DFT results

threefold-coordinated N with a dangling bond (bonded to three Ga) near the Al₂O₃/Al₀.₂₅Ga₀.₇₅N(0001) interface, 1.0 Å into the Al0.25Ga0.75N from interface 2, the N face, (000-1), of Al0.25Ga0.75N against Al2O3, total charge 0, reaction: N-H + H′2 → N-H′ + HH′
functional: r2SCAN+rVV10
remark: one path at one site in one model; not checked against measurements
E(initial) w.r.t. isolated passivated site (q = 0) + gas-phase H₂: 0.76 eV
energy at the top of the reaction barrier, taking the isolated uncharged passivated site plus H₂ in vacuum as zero: 2.67 eV
final-state energy E_FS measured from the neutral passivated site and gas-phase H₂ at infinite separation: 0.76 eV

O dangling bond (backed by one Si) near the interface of SiO2 on the polar faces of 4H-SiC, 3.3 Å into the amorphous SiO2 from interface 1, the Si face, (0001), of 4H-SiC against SiO2, total charge 0, reaction: O-H + H′2 → O-H′ + HH′
functional: r2SCAN
remark: one path at one site in one model; the same calculation in HSE06 missed its lab check
E(initial) w.r.t. isolated passivated site (q = 0) + gas-phase H₂: 0.10 eV
energy at the top of the reaction barrier, taking the isolated uncharged passivated site plus H₂ in vacuum as zero: 3.18 eV
final-state energy E_FS measured from the neutral passivated site and gas-phase H₂ at infinite separation: 0.06 eV

a Si dangling bond (backed by two O and one Si) near the interface of SiO2 on Si0.75Ge0.25(110) strained to Si, 1.4 Å into the amorphous SiO2 from interface 1, total charge 0, reaction: Si-H + H′2 → Si-H′ + HH′
functional: r2SCAN+rVV10
remark: one path at one site in one model; the same calculation in HSE06 missed its lab check
E(initial) w.r.t. isolated passivated site (q = 0) + gas-phase H₂: 0.37 eV
energy at the top of the reaction barrier, taking the isolated uncharged passivated site plus H₂ in vacuum as zero: 2.30 eV
final-state energy E_FS measured from the neutral passivated site and gas-phase H₂ at infinite separation: -0.06 eV

SiO2 on Si(001), Si dangling bond (backed by three Si, a model of the Pb1 centre) near the interface, 0.6 Å into the Si from interface 2, total charge 0, reaction: Si-H + H′2 → Si-H′ + HH′
functional: RPBE
remark: one path at one site in one model; the same calculation in HSE06 missed its lab check
E(initial) w.r.t. isolated passivated site (q = 0) + gas-phase H₂: 0.68 eV
energy at the top of the reaction barrier, taking the isolated uncharged passivated site plus H₂ in vacuum as zero: 3.06 eV
final-state energy E_FS measured from the neutral passivated site and gas-phase H₂ at infinite separation: 0.47 eV

N(Si)2(Ga) dangling-bond defect near the interfaces of Si₃N₄ with the polar faces of GaN, 1.3 Å into the amorphous Si3N4 from interface 1, the Ga face, (0001), of GaN against Si3N4, total charge 0, reaction: N-H + H′2 → N-H′ + HH′
functional: HISS
remark: one path at one site in one model; an end point may not be fully relaxed; not checked against measurements
E(initial) w.r.t. isolated passivated site (q = 0) + gas-phase H₂: 1.27 eV

unsaturated bond on a Si atom bonded to three N atoms, close to the interface of Si₃N₄ on the polar faces of Al₀.₂₅Ga₀.₇₅N, 5.1 Å into the amorphous Si3N4 from interface 2, the N face, (000-1), of Al0.25Ga0.75N against Si3N4, total charge 0, reaction: Si-H + H′2 → Si-H′ + HH′
functional: r2SCAN+rVV10
remark: one path at one site in one model; not checked against measurements
E(initial) w.r.t. isolated passivated site (q = 0) + gas-phase H₂: 0.34 eV
energy at the top of the reaction barrier, taking the isolated uncharged passivated site plus H₂ in vacuum as zero: 2.62 eV

near-interface N dangling bond back-bonded to two Si for Si₂N₂O on Si(001), 4.7 Å into the amorphous Si2N2O from interface 2, total charge 0, reaction: N-H + H′2 → N-H′ + HH′
functional: HSE06
remark: one path at one site in one model; not checked against measurements
E(initial) w.r.t. isolated passivated site (q = 0) + gas-phase H₂: 0.87 eV
energy at the top of the reaction barrier, taking the isolated uncharged passivated site plus H₂ in vacuum as zero: 3.61 eV
final-state energy E_FS measured from the neutral passivated site and gas-phase H₂ at infinite separation: 0.87 eV

O dangling bond (backed by two Hf) near the interface of amorphous HfO₂ on monolayer WS₂, 1.1 Å into the amorphous HfO2 from interface 2, total charge 0, reaction: O-H + H′2 → O-H′ + HH′
functional: HSE06+D3(BJ)
remark: one path at one site in one model; not checked against measurements
E(initial) w.r.t. isolated passivated site (q = 0) + gas-phase H₂: 0.25 eV
energy at the top of the reaction barrier, taking the isolated uncharged passivated site plus H₂ in vacuum as zero: 3.12 eV
final-state energy E_FS measured from the neutral passivated site and gas-phase H₂ at infinite separation: 0.25 eV